Computed values

Q: What does TASK give for a (V_O + 2H) defect near the interface of GeO2 with the Ge(001) substrate (0.4 angstroms inside the GeO2 (amorphous) from interface 1) (remark: one site in one model; one charge is only metastable; the same calculation in HSE06 missed its lab check)?
A: The thermodynamic transition level ε(+2/0) relative to the Ge valence band maximum is -0.10 eV and the thermodynamic transition level ε(+1/0) relative to the Ge valence band maximum is -0.50 eV.

Task: estimate the TASK result for a Si vacancy near the interface of pseudomorphic Ge on Si(001) (4.8 Å from interface 1 into the Si, bonded to 4 Si atoms) (remark: one site in one model; one charge is only metastable; the same calculation in HSE06 missed its lab check).
Answer: thermodynamic transition level ε(0/-1) relative to the Ge valence band maximum -0.29 eV and thermodynamic transition level ε(-1/-2) relative to the Ge valence band maximum -0.27 eV